{"compound": "CrCmO₄", "space_group": "#98", "method": "r²SCAN+U", "in-plane (ab) hole effective mass [mₑ]": 13, "effective mass of holes in the c direction [mₑ]": 1.9}
{"compound": "Ca3Ag2Ge3", "space_group": "Cmcm", "method": "r2SCAN", "partial DOS of Ca 3d states at EF per eV and Ca atom": 0.28, "partial DOS of Ag 4d states at EF per eV and Ag atom": 0.080, "partial DOS of Ge 4s states at EF per eV and Ge atom": 0.013, "partial DOS of Ge 4p states at EF per eV and Ge atom": 0.57}
{"compound": "Mn₂RuIr₉", "space_group": "#123", "method": "r2SCAN", "partial DOS of Mn 3d states at EF per eV and Mn atom": 0.49, "partial DOS of Ru 4d states at EF per eV and Ru atom": 0.78, "partial DOS of Ir 5d states at EF per eV and Ir atom": 0.75}
{"compound": "Ca₂TiSn₂O₈", "space_group": "#12", "system": "119Sn Mössbauer effect", "method": "r2SCAN", "tin isomer shift referenced to SnO₂ or CaSnO₃ [mm/s]": 0.20, "electric quadrupole splitting at the tin nucleus [mm/s]": -0.57, "electric field gradient Vzz at Sn [×10²¹ V/m²]": 6.83, "Sn quadrupolar asymmetry parameter ηQ": 0.04}
{"compound": "RbTl₂Sn₂Cl₇", "space_group": "#44", "method": "r²SCAN+rVV10 shifted to the HSE06 gap", "refractive index at 589 nm for light polarized along a": 2.29, "b-axis refractive index at 589 nm": 2.16, "c-axis refractive index at 589 nm": 2.12}
{"compound": "SrCu₂GaAl", "space_group": "#44", "method": "r2SCAN", "real part of the dielectric constant at a wavelength of 633 nm": -8.5, "imaginary permittivity ε″ at 633 nm": 23}
{"compound": "Pd2SnAs", "space_group": "P21/c", "method": "r2SCAN", "worst-axis resistivity scaling figure of merit ρ0 × λ [×10⁻¹⁶ Ω m²]": 17.8}
{"compound": "La7RuCl12", "space_group": "R-3", "method": "r²SCAN+rVV10", "electron eff. mass (ab plane) [mₑ]": 7.6, "electron effective mass along c [mₑ]": 6.8}
{"compound": "Ti₅MnSb₂", "space_group": "#140", "method": "r2SCAN", "remark": "metallic, and in good metals electrons carry most of the heat", "ratio of bulk modulus to shear modulus": 1.77, "longitudinal wave speed cL [km s⁻¹]": 5.59, "vt [km s⁻¹]": 3.17, "average sound velocity [km s⁻¹]": 3.53, "ΘD [K]": 403, "minimum lattice thermal conductivity κ_min [W/mK]": 0.98}
{"compound": "PuOBr", "space_group": "P4/nmm", "method": "r2SCAN", "electron eff. mass (ab plane) [mₑ]": 4.4}
{"compound": "Mg₄Ir₇Sb₆", "space_group": "#229", "method": "r2SCAN", "volume per atom [Å3/atom]": 18.2}
{"compound": "RbInO", "space_group": "C2/m", "method": "HSE06", "calculated Eg [eV]": 1.11}
{"compound": "Nd7NiBr12", "space_group": "R-3", "method": "r²SCAN+rVV10", "average atomic basin volume of neodymium from Bader analysis [Å³]": 21.6, "average atomic basin volume of nickel from Bader analysis [Å³]": 30.3, "average atomic basin volume of bromine from Bader analysis [Å³]": 38.9}
{"compound": "ErI₂Br", "space_group": "#12", "method": "r²SCAN+rVV10", "remark": "4f levels left out", "calculated Eg [eV]": 3.16}
{"compound": "LaNiRhGa2", "space_group": "P4/nmm", "method": "r2SCAN", "shortest Ni–Ga bond length [Å]": 2.41, "shortest Rh–Ga bond length [Å]": 2.49, "shortest La–Rh bond length [Å]": 3.21}
{"compound": "BaCa₂Mg₂Ga₂", "space_group": "#166", "method": "r2SCAN", "ωp [eV]": 1.98, "root-mean-square Fermi velocity [×10⁵ m/s]": 3.55, "ρ0λ product [×10⁻¹⁶ Ω m²]": 49.7, "minimum unscreened plasma frequency [eV]": 1.79, "maximum plasma frequency [eV]": 2.07, "ρλ along the most favorable axis [×10⁻¹⁶ Ω m²]": 44.3}